Computed values

Formula	Symmetry	System	Method	Remark	Result
alpha-Al2O3	-	Hf_Al-v_Al associate, charge 0, spin 1, about C1 symmetry, nucleus: O with 3 Al at 1.87 to 1.93 Å, 3.26 Å from the atom with the most spin	r²SCAN on HSE06 geometries	-	quadrupole coupling eQVzz/h of ¹⁷O -11.5 MHz; net spin on the atom (in its Voronoi cell) 0.711 electrons
monoclinic HfO2	P21/c	Ir_Hf, charge -2, spin 1/2, about C1 symmetry, nucleus: O with 3 Hf at 2.04 to 2.13 Å, 3.03 Å from the atom with the most spin	PBEsol on HSE06 geometries	this charge is never the stable one; the sign means little, as η is near 1	quadrupole coupling eQVzz/h of ¹⁷O 0.67 MHz
HfSiO4	I41/amd	Ti on Hf's site, charge +1, spin 1/2, about C1 symmetry, nucleus: O with 1 Si at 1.67 Å and 1 Hf at 2.13 Å, with the most spin	r²SCAN on HSE06 geometries	-	quadrupole coupling eQVzz/h of ¹⁷O -9.11 MHz; net spin on the atom (in its Voronoi cell) 0.559 electrons
α-quartz SiO2	P3221	Ag on Si's site, charge +1, spin 1, about C1 symmetry, nucleus: O with 1 Si at 1.70 Å and 1 Ag at 2.23 Å, with the most spin	r²SCAN on HSE06 geometries	a lower, rearranged state exists; may be spin-contaminated	quadrupole coupling eQVzz/h of ¹⁷O -12.7 MHz; net spin on the atom (in its Voronoi cell) 0.875 electrons
monoclinic ZrO2	P21/c	Nb_Zr-Sc_Zr associate, charge +1, spin 1/2, about C1 symmetry, nucleus: O with 2 Zr at 2.05 Å and 1 Sc at 2.14 Å, 2.7 Å from the atom with the most spin	r²SCAN on HSE06 geometries	a lower, rearranged state exists	quadrupole coupling eQVzz/h of ¹⁷O 1.15 MHz; net spin on the atom (in its Voronoi cell) 0.071 electrons
HfZrO4	Pc	F_O-Mg_Hf associate, polar orthorhombic phase, Hf and Zr in alternate (001) planes, charge 0, spin 1/2, on the O site with 1 Hf and 2 Zr at a mean 2.11 Å, about C1 symmetry, nucleus: O with 2 Zr at 2.05 to 2.15 Å and 1 Hf at 2.13 Å, 2.78 Å from the atom with the most spin	r²SCAN on HSE06 geometries	this charge is never the stable one	quadrupole coupling eQVzz/h of ¹⁷O 2.03 MHz; net spin on the atom (in its Voronoi cell) 0.023 electrons